CuGa2Te3I [Cm]; r2SCAN+rVV10; theoretical minimum direct band gap with spin-orbit coupling 0.69 eV